DFT results

Si4N5 [C2/m, monoclinic] / DFT-PBEsol / shear modulus: 98 GPa / E: 251 GPa
Ga3V5O12 [I212121] / r2SCAN+U / magnetic moment per atom: 0.00 μB/atom
La3NbO7 [Cmcm, orthorhombic] / hybrid DFT (HSE06) / theoretical band gap: 4.35 eV; vs expt.: La3NbO7 (phase not stated): band gap = 3.9 eV (powder)
BaZrN2 [Pna21, orthorhombic] / DFT (r2SCAN) / mass density: 5.29 g/cc / decomposition energy (negative if stable): 52 meV/atom / cohesive energy (E_coh): 5.81 eV per atom
LuUO4 [R-3m, rhombohedral] / DFT (r2SCAN) / E_f: -3.74 eV per atom
orthorhombic Mo2C, isolated Er impurity / DFT (r2SCAN) / heat of solution of erbium on the molybdenum sublattice: -0.03 eV / Mo-site substitutional solution enthalpy of Er at solute saturation: 1.19 eV / Er_Mo defect relaxation volume ΔV_rel: 7.5 Å3
Lu3Y3Ni2 [Pmc21, orthorhombic] / DFT (r2SCAN) / cell volume per atom: 25.2 Å³/atom
AlO(OH) [P63mc, hexagonal] / r2SCAN+rVV10 / magnetic moment per atom: 0.00 μB/atom
L12 NiPt3 [Pm-3m], (111) surface / DFT (r2SCAN) / work function φ: 5.28 eV
Co2Te2BrCl [Pmm2, orthorhombic] / r2SCAN+rVV10 / magnetic moment per atom: 0.00 μB/atom
Na15CuMo8O32 [R-3m] / hybrid DFT (HSE06) / theoretical SOC-corrected band gap: 3.15 eV
CsNb2Ir17 [P-3m1, trigonal], face: (0 0 1) / DFT (r2SCAN) / area fraction of {0001} facets in the Wulff shape: 77 %
Nb [Pmma, orthorhombic] / DFT (r2SCAN) / weighted surface energy of the Wulff shape: 2.29 J/m^2 / Wulff area fraction of the main facet family: 28 % / equilibrium crystal shape (ECS) flatness: 1.01 / elongation of the equilibrium crystal shape: 1.03 / sphericity of the equilibrium crystal shape: 0.95 / nanoparticle formation energy (size 5 nm): 0.363 eV per atom; vs expt.: Nb (Im-3m): mean surface energy = 2.1 J/m² (high temperature, printed temperature unit doubtful)
YNi2Cu3 [P6/mmm, hexagonal] / DFT (r2SCAN) / magnetic moment per atom: 0.00 μB/atom
V6MoSe14 [P63/m, hexagonal] / r2SCAN+D4 / exfoliation energy: 18.7 meV/Å²
Cs3WAsSe3 [Pnma, orthorhombic], (010) facet / DFT (r2SCAN) / E_vac − E_VBM: 3.40 eV
TmCrO4Cl [C2/m] / DFT (r2SCAN) / shear modulus: 25 GPa / E: 70 GPa
Ca2SnTe3 [I4/mmm, tetragonal], element: Ca / DFT (r2SCAN) / mean screening shift of the Ca 2p3/2 core level: 1.02 eV
Zr3Ru4Al12 [P63/mmc, hexagonal] / DFT (r2SCAN) / E_f: -0.71 eV per atom
Ga5O6N [P63mc, hexagonal] / evGW0 / theoretical band gap: 4.90 eV
Sr15Mg16Si16 [I4mm] / DFT (r2SCAN) / E_f: -0.43 eV per atom
Fe2Pt6Be [Fm-3m, cubic] / DFT (r2SCAN) / mass density: 16.49 g/cc / decomposition energy (negative if stable): 226 meV/atom / cohesive energy (E_coh): 5.44 eV per atom / density of states at the Fermi level: 0.55 per eV per atom
RuSiAsP [Pnma] / hybrid DFT (HSE06) / K_HSE06: 163 GPa / shear modulus calculated with the HSE06 hybrid functional: 121 GPa / HSE06 Young's modulus: 291 GPa
Ca3NTe [Pm-3m, cubic], (110) facet / DFT (r2SCAN) / work function φ: 2.65 eV